[r2SCAN+rVV10] α-cristobalite SiO2(101) slab bearing 4.9 single silanols (≡Si-OH) per square nanometer of surface, loss peak (mostly the O-H stretch of weakly hydrogen-bonded OH bonded to Si; the higher in wavenumber of 2 such) in the infrared difference spectrum (after less before, reacting groups only, field normal to the surface, 20 cm-1 line width) of the step O-HfI3* + NH3 → O-HfI2(NH2)* + HI (earlier: HfI4 binds at O-H and loses I as HI), 1.6 nm² surface cell (remark: not checked against measurements; the product may have lower forms): infrared intensity lost (per cell, as that of one line of the same height) = 2.4 km/mol